Relaxed structures from a DFT study of the reaction O-H* + Sn(hmds)2 → O-Sn(hmds)* + SiMe3(NHSiMe3) (first ligand exchange; hmds = bis(trimethylsilyl)amido) on hydroxylated rutile SnO2(110), with 4.7 terminal OH and 4.7 bridging OH per nm²

They can include metastable forms and reference structures, such as a clean host or a free molecule. Learned potentials proposed many of the starting structures, and made any amorphous part.

A slab (C6H41NO108Si2Sn49), relaxed in r2SCAN+rVV10 with the first 90 atoms held:
207
Lattice="11.7086 0 0 4.0184 10.9974 0 0 0 35" pbc="T T F"
H 0.828 0.143 6.003
H 3.453 1.976 6.006
H 6.062 3.806 6
H 8.692 5.643 6.003
H 11.317 7.475 6.007
H 13.927 9.304 6.001
O 2.922 1.295 6.444
O 5.537 3.125 6.444
O 8.164 4.962 6.444
O 10.786 6.794 6.445
O 13.402 8.622 6.445
O 4.319 10.459 6.444
H 6.565 1.755 6.693
H 9.187 3.588 6.692
H 11.807 5.422 6.694
H 2.718 7.256 6.695
H 5.341 9.089 6.694
H 7.963 10.921 6.693
O 7.095 1.01 7.107
O 9.716 2.843 7.107
O 12.337 4.676 7.109
O 3.249 6.51 7.108
O 5.871 8.343 7.108
O 8.492 10.176 7.108
O 9.669 0.12 8.24
O 12.29 1.953 8.241
O 3.202 3.786 8.242
O 5.824 5.618 8.24
O 8.445 7.452 8.241
O 11.066 9.284 8.242
Sn 2.659 1.777 8.392
Sn 5.279 3.61 8.392
Sn 7.901 5.443 8.391
Sn 10.522 7.275 8.392
Sn 13.143 9.109 8.392
Sn 4.056 10.942 8.392
Sn 8.5 1.793 8.464
Sn 11.122 3.626 8.466
Sn 2.034 5.459 8.466
Sn 4.655 7.292 8.465
Sn 7.277 9.125 8.466
Sn 9.898 10.958 8.466
O 4.719 1.633 8.638
O 7.339 3.466 8.635
O 9.961 5.299 8.638
O 12.582 7.132 8.638
O 3.494 8.965 8.635
O 6.116 10.798 8.637
O 7.262 0.776 9.745
O 9.883 2.609 9.745
O 12.504 4.442 9.746
O 3.417 6.274 9.746
O 6.038 8.107 9.745
O 8.659 9.94 9.746
O 11.658 0.071 10.449
O 2.571 1.904 10.45
O 5.192 3.738 10.449
O 7.813 5.57 10.449
O 10.434 7.403 10.45
O 13.056 9.236 10.45
Sn 1.314 0.911 11.747
O 5.114 1.058 11.712
Sn 3.936 2.744 11.747
O 7.735 2.891 11.712
Sn 6.556 4.577 11.747
O 10.356 4.724 11.713
Sn 9.178 6.41 11.747
O 12.977 6.557 11.713
Sn 11.799 8.243 11.747
O 3.89 8.39 11.713
Sn 14.42 10.076 11.748
O 6.511 10.223 11.714
Sn 7.173 0.904 11.802
Sn 9.794 2.737 11.802
Sn 12.415 4.57 11.802
Sn 3.328 6.403 11.802
Sn 5.949 8.236 11.802
Sn 8.57 10.069 11.802
O 9.226 0.759 11.857
O 11.847 2.592 11.857
O 2.76 4.425 11.858
O 5.381 6.258 11.858
O 8.002 8.091 11.858
O 10.623 9.924 11.857
O 2.657 1.782 13.054
O 5.278 3.615 13.054
O 7.899 5.448 13.054
O 10.52 7.28 13.054
O 13.141 9.114 13.054
O 4.054 10.947 13.054
O 7.131 0.974 13.849
O 9.742 2.807 13.848
O 12.365 4.642 13.848
O 3.275 6.473 13.846
O 5.901 8.302 13.844
O 8.525 10.138 13.844
O 12.264 1.997 15.044
O 3.176 3.83 15.044
O 8.419 7.497 15.048
O 11.041 9.328 15.044
Sn 5.849 0.012 15.144
Sn 11.7 0.021 15.106
O 9.644 0.165 15.06
Sn 2.609 1.85 15.101
Sn 5.226 3.68 15.108
Sn 7.85 5.516 15.098
O 5.794 5.658 15.056
Sn 4.618 7.341 15.145
Sn 10.473 7.349 15.101
Sn 7.245 9.178 15.145
Sn 13.094 9.183 15.1
O 4.67 1.694 15.188
Sn 8.466 1.846 15.162
O 7.285 3.529 15.193
Sn 11.087 3.677 15.153
O 9.909 5.365 15.191
Sn 13.708 5.509 15.158
O 12.531 7.197 15.19
O 3.444 9.031 15.192
O 6.068 10.859 15.177
O 5.986 8.183 16.435
O 8.61 10.028 16.449
O 7.194 0.851 16.46
O 9.826 2.694 16.452
O 12.451 4.515 16.453
O 3.365 6.355 16.45
O 11.641 0.141 17.166
O 2.539 1.958 17.152
O 5.133 3.774 17.175
O 7.766 5.636 17.152
O 10.384 7.483 17.158
O 13.003 9.309 17.157
O 7.671 2.944 18.262
O 10.31 4.79 18.275
O 12.924 6.619 18.259
O 3.846 8.452 18.269
O 6.479 10.279 18.274
O 5.07 1.1 18.409
Sn 6.521 4.623 18.425
Sn 9.148 6.453 18.435
Sn 11.77 8.287 18.44
Sn 14.399 10.127 18.424
Sn 1.304 0.97 18.471
Sn 7.141 0.965 18.517
Sn 3.874 2.782 18.473
Sn 9.74 2.814 18.511
Sn 12.369 4.638 18.512
Sn 3.275 6.479 18.51
Sn 5.901 8.3 18.476
Sn 8.522 10.123 18.499
O 9.217 0.797 18.629
O 7.978 8.119 18.632
O 11.807 2.638 18.66
O 2.735 4.481 18.652
O 5.355 6.3 18.653
O 10.592 9.958 18.696
O 2.659 1.766 19.805
O 5.299 3.618 19.813
O 7.926 5.407 19.791
O 10.549 7.242 19.801
O 13.177 9.082 19.794
O 4.083 10.898 19.803
H 8.457 4.652 20.197
H 11.077 6.497 20.216
H 13.71 8.335 20.206
H 4.62 10.16 20.214
H 5.798 2.916 20.291
O 5.703 8.818 20.425
O 7.043 1.441 20.486
O 9.425 3.272 20.455
O 12.14 5.151 20.459
O 2.999 6.954 20.459
O 8.19 10.277 20.547
H 7.434 9.68 20.746
H 8.811 2.608 20.812
H 2.423 6.288 20.863
H 6.911 0.67 21.049
H 11.711 4.439 20.954
H 5.283 8.124 20.951
H 12.084 2.021 21.228
Sn 3.753 1.153 21.604
H 7.236 7.886 22.245
C 12.289 2.308 22.258
H 1.383 3.055 22.254
H 15.144 10.223 22.327
H 11.391 2.803 22.642
H 9.516 9.833 22.687
N 2.465 0.114 22.896
H 5.747 7.962 23.199
C 6.83 8.116 23.232
C 15.294 10.619 23.334
Si 0.969 0.861 23.384
H 10.338 0.087 23.652
C 9.134 10.011 23.696
Si 7.263 9.845 23.814
H 7.242 7.385 23.934
H 3.774 9.773 24.001
H 9.498 10.982 24.045
H 9.586 9.251 24.34
C 1.024 1.62 25.102
H 1.921 2.23 25.236
H 11.868 2.279 25.222
C 6.842 9.893 25.638
H 5.783 9.712 25.834
H 0.994 0.89 25.909
H 7.403 9.096 26.134
H 7.116 10.838 26.11

A slab (C6H41NO108Si2Sn49), relaxed in r2SCAN+rVV10 with the first 90 atoms held:
207
Lattice="11.7086 0 0 4.0184 10.9974 0 0 0 35" pbc="T T F"
H 0.828 0.143 6.003
H 3.453 1.976 6.006
H 6.062 3.806 6
H 8.692 5.643 6.003
H 11.317 7.475 6.007
H 13.927 9.304 6.001
O 2.922 1.295 6.444
O 5.537 3.125 6.444
O 8.164 4.962 6.444
O 10.786 6.794 6.445
O 13.402 8.622 6.445
O 4.319 10.459 6.444
H 6.565 1.755 6.693
H 9.187 3.588 6.692
H 11.807 5.422 6.694
H 2.718 7.256 6.695
H 5.341 9.089 6.694
H 7.963 10.921 6.693
O 7.095 1.01 7.107
O 9.716 2.843 7.107
O 12.337 4.676 7.109
O 3.249 6.51 7.108
O 5.871 8.343 7.108
O 8.492 10.176 7.108
O 9.669 0.12 8.24
O 12.29 1.953 8.241
O 3.202 3.786 8.242
O 5.824 5.619 8.24
O 8.445 7.452 8.241
O 11.066 9.284 8.242
Sn 2.659 1.777 8.392
Sn 5.279 3.61 8.392
Sn 7.901 5.443 8.391
Sn 10.522 7.275 8.392
Sn 13.143 9.109 8.392
Sn 4.056 10.942 8.392
Sn 8.5 1.793 8.464
Sn 11.122 3.626 8.466
Sn 2.034 5.459 8.466
Sn 4.655 7.292 8.465
Sn 7.277 9.125 8.466
Sn 9.898 10.958 8.466
O 4.719 1.633 8.638
O 7.339 3.466 8.635
O 9.961 5.299 8.638
O 12.582 7.132 8.639
O 3.494 8.965 8.635
O 6.116 10.798 8.637
O 7.262 0.776 9.745
O 9.883 2.609 9.745
O 12.504 4.442 9.746
O 3.417 6.274 9.745
O 6.038 8.107 9.745
O 8.659 9.94 9.746
O 11.658 0.071 10.449
O 2.571 1.904 10.45
O 5.192 3.738 10.449
O 7.813 5.571 10.449
O 10.434 7.403 10.45
O 13.055 9.236 10.45
Sn 1.314 0.911 11.747
O 5.114 1.058 11.712
Sn 3.936 2.744 11.747
O 7.735 2.891 11.712
Sn 6.556 4.577 11.747
O 10.356 4.724 11.713
Sn 9.178 6.41 11.747
O 12.977 6.557 11.713
Sn 11.799 8.243 11.747
O 3.89 8.39 11.713
Sn 14.42 10.076 11.748
O 6.511 10.223 11.714
Sn 7.173 0.905 11.802
Sn 9.794 2.737 11.802
Sn 12.415 4.57 11.802
Sn 3.328 6.403 11.802
Sn 5.949 8.236 11.802
Sn 8.57 10.069 11.802
O 9.226 0.759 11.857
O 11.847 2.592 11.857
O 2.76 4.425 11.857
O 5.381 6.258 11.858
O 8.002 8.091 11.858
O 10.623 9.924 11.857
O 2.657 1.782 13.054
O 5.278 3.615 13.054
O 7.899 5.448 13.054
O 10.52 7.281 13.055
O 13.141 9.114 13.055
O 4.054 10.947 13.054
O 7.119 0.976 13.847
O 9.745 2.812 13.847
O 8.519 10.141 13.85
O 12.365 4.643 13.85
O 3.28 6.476 13.851
O 5.898 8.306 13.851
O 9.641 0.164 15.044
O 12.263 2 15.045
O 3.174 3.83 15.044
O 5.795 5.663 15.049
O 8.42 7.496 15.045
O 11.038 9.331 15.039
Sn 11.694 0.022 15.1
Sn 8.465 1.845 15.148
Sn 2.607 1.852 15.101
Sn 5.226 3.684 15.098
Sn 7.848 5.519 15.096
Sn 10.473 7.352 15.096
Sn 13.092 9.183 15.098
Sn 5.843 0.012 15.16
O 4.665 1.697 15.188
O 7.287 3.532 15.193
Sn 11.088 3.682 15.16
O 9.907 5.365 15.191
Sn 13.709 5.511 15.159
O 12.53 7.197 15.189
Sn 4.621 7.346 15.166
O 3.444 9.033 15.191
Sn 7.242 9.177 15.155
O 6.063 10.863 15.198
O 9.831 2.677 16.446
O 7.213 0.851 16.451
O 12.452 4.522 16.462
O 3.358 6.351 16.46
O 6 8.178 16.459
O 8.605 10.011 16.46
O 10.392 7.484 17.148
O 11.604 0.158 17.159
O 2.516 1.983 17.159
O 5.133 3.808 17.151
O 7.757 5.649 17.153
O 12.998 9.307 17.151
O 5.059 1.127 18.244
O 10.292 4.779 18.232
O 3.854 8.472 18.218
O 7.684 2.96 18.263
O 12.93 6.619 18.304
O 6.462 10.288 18.291
Sn 1.282 0.963 18.436
Sn 3.897 2.799 18.442
Sn 6.516 4.624 18.421
Sn 9.153 6.46 18.409
Sn 11.768 8.293 18.444
Sn 14.381 10.122 18.423
Sn 7.117 0.981 18.507
Sn 9.742 2.807 18.5
Sn 12.36 4.643 18.528
Sn 3.274 6.481 18.522
Sn 5.893 8.313 18.52
Sn 8.52 10.147 18.521
O 5.353 6.288 18.647
O 9.196 0.803 18.663
O 11.815 2.629 18.667
O 2.727 4.472 18.672
O 7.985 8.131 18.704
O 10.599 9.966 18.662
O 2.688 1.741 19.799
O 5.313 3.578 19.792
O 7.92 5.43 19.801
O 10.55 7.225 19.779
O 13.177 9.076 19.789
O 4.075 10.902 19.792
H 3.231 0.998 20.207
H 5.846 2.826 20.197
H 8.449 4.672 20.203
H 11.081 6.457 20.186
H 13.715 8.312 20.188
H 4.581 10.185 20.247
O 9.47 3.316 20.448
O 3.026 7.035 20.449
O 6.845 1.463 20.454
O 11.969 5.095 20.455
O 5.622 8.585 20.49
O 8.335 10.709 20.452
H 3.848 7.501 20.679
H 11.367 4.427 20.819
H 6.271 0.79 20.854
H 8.958 2.631 20.903
H 8.08 10.011 21.088
H 10.506 9.354 21.348
H 1.686 0.262 21.785
H 9.249 6.291 21.762
Sn 6.484 7.425 21.914
C 10.653 9.312 22.428
H 11.631 8.855 22.608
H 4.696 10.085 22.637
H 4.487 1.004 22.793
C 9.496 6.507 22.803
N 7.721 8.89 22.798
H 10.692 10.337 22.804
C 5.467 10.85 22.766
H 10.544 6.219 22.935
Si 9.314 8.318 23.27
H 1 0.661 23.351
H 8.895 5.849 23.437
Si 6.993 10.236 23.654
C 4.167 0.675 23.785
H 3.671 1.52 24.271
H 5.062 0.44 24.365
C 9.623 8.389 25.117
H 10.631 8.008 25.312
H 5.669 8.93 25.296
C 6.413 9.729 25.364
H 9.572 9.397 25.531
H 8.923 7.76 25.671
H 5.933 10.578 25.86
H 7.217 9.378 26.009
